am-InGaZnO4, In atom (bonded to 6 O and 1 H; to 6 O without the defect; 1.93 Å from the defect) at interstitial H (charge -1; as H on metal; nearest metals Zn at 1.7 Å, In at 1.9 Å, Zn at 2.4 Å, In at 3.1 Å and Ga at 3.5 Å)
functional: DFT-r2SCAN
remark: not checked against measurements; a learned potential made the glass; usually not the lowest form at this charge; without the cell's charged background, about 0.2 eV higher per unit of positive charge; with the core hole its sign may differ
initial-state indium 1s core-electron binding energy minus its mean value in the film without defects: -0.04 eV
In 1s binding energy shift in the initial-state approximation, relative to the same atom without the defect: -0.07 eV

amorphous SiO2 with 4.1 OH per nm², HfCl4 adsorbed on a full inhibitor layer of HCOOH (bound by HCOOH + OH* → CHO2* + H2O; 4.1 per nm²), 1.45 nm² cell, gas at 10 Pa
functional: transition-state theory on r²SCAN+rVV10
remark: not checked against measurements; one patch of a glass that a learned potential made; the slab has a lower form; with estimated vibrations
log10 of the equilibrium site occupancy (fraction of sites) by the intact molecule at 250 °C, neglecting reactions: -1.4